Calculations on strontium thiogallate (SrGa<sub>2</sub>S<sub>4</sub>) in I422, no. 97 with r²SCAN yield a lowest optical phonon frequency at Γ (imaginary shown as negative) of 61.30 cm-1, an average electronic part of the relative permittivity of 4.798, a n<sub>∞</sub> (orientational average) of 2.190 and a signed birefringence (n<sub>ε</sub> − n<sub>ω</sub>) of 0.239.
Calculations on LaYPt<sub>2</sub> in Amm2, no. 38 ((001)-plane biaxial strain: +1.6%) with LDA yield an average volume per atom of 23 A^3/atom.
With HSE, we obtain for CdZnO<sub>2</sub> in P-4m2, no. 115 a computed band gap of 1.5 eV.
Calculations on copper(I) cyanide (CuCN) in P6mm, no. 183 (using the AuCN cell parameters) with r2SCAN+D3(BJ) yield an avg. NN distance r<sub>NN</sub> of 1.432 Å.